{"formula": "Sn", "sg": "P43212", "xc": "PBE+D3", "energy relative to the diamond structure [meV/atom]": 53.69}
{"formula": "Si", "sg": "Ia-3, No. 206", "xc": "DFT-PBEsol", "energy relative to the diamond structure [meV/atom]": 120.1}
{"formula": "C", "sg": "R-3, No. 148", "xc": "MS2", "remark": "doubtful: it includes the strain energy of another functional's geometry", "energy relative to the diamond structure [meV/atom]": 823.7}
{"formula": "hexagonal-diamond Ge", "sg": "P63/mmc", "xc": "LAK", "remark": "doubtful: it includes the strain energy of another functional's geometry", "energy relative to the diamond structure [meV/atom]": 20.33}